Calculated properties

compound & space group & theory & result \\
\hline
Ce3Co2Si4 & C2/m & r2SCAN & V/N 18.7 Å^3/atom \\
nickel gallium selenide (NiGa11Se30) & P1, no. 1 & HSE06 & computed band gap 0.46 eV \\